First-principles data

When Mn6Si2B (space group P-62m) is calculated with r²SCAN, the magnetic moment is 1.44 μB/atom. We ran rev-vdW-DF2 on Ag2CaSe2 (space group P-3m1) and found that its magnetic moment is 0.00 μB/atom.